PET-OMat-S (machine-learned potential) gives monoclinic RuIr2Co (010) (space group #8) (6.7 Å slab) a surface formation energy of 2.78 J/m2.